DD-r2SCANH run on orthorhombic perovskite KNbO3, -1.6% equibiaxial strain in (010) finished: computed bandgap = 4.13 eV
PBE0 run on CrVO4-type InPO4 (Cmcm, #63) finished: computed bandgap = 5.22 eV [measured: band gap 4.5 eV (orthorhombic)]
DD-r2SCANH run on monoclinic ordered In0.25Ga0.25Al0.5P (Cm, #8) finished: computed bandgap = 2.43 eV
DD-r2SCANH run on cubic CoPSe (P213, #198) finished: computed bandgap = 1.39 eV